YLu2F3Br6 [C2/m] by M06-SX (remark: doubtful: it includes the strain energy of another functional's geometry) -> energy relative to the composition-weighted average of YFBr2 and LuFBr2 in their Immm forms 0.196 meV atom⁻¹